[r2SCAN] Cs₂AgInCl₆ double perovskite: ΔHf = -1.69 eV/atom
[LDA] pyrite-type OsS₂ (remark: doubtful: it includes the strain energy of another functional's geometry): ΔHf = -0.69 eV/atom; vs experiment: formation enthalpy -34.9 kcal/mol (298 K)
[PW91] NiRu₂Al₃ (P3̄m1) (remark: doubtful: it includes the strain energy of another functional's geometry): ΔHf = -0.73 eV/atom
[PET-OMat-S (machine-learned potential)] PdPtCu₆ (Fm3̄m): ΔHf = -0.13 eV/atom
[PBE] GaAlBi2 (P3m1) (remark: doubtful: it includes the strain energy of another functional's geometry): ΔHf = 0.04 eV/atom
[SevenNet-l3i5 (machine-learned potential)] Zn₄SSeTe₂ (Cm): ΔHf = -0.59 eV/atom
[LDA] strontianite (SrCO3) (Pnma) (remark: doubtful: it includes the strain energy of another functional's geometry): ΔHf = -2.59 eV/atom; vs experiment: formation enthalpy -1218.4 kJ/mol (298 K)
[PBE+D3] GaP (remark: doubtful: it includes the strain energy of another functional's geometry): ΔHf = -0.43 eV/atom; vs experiment: formation enthalpy -100.2 kJ/mol (zincblende, 298 K)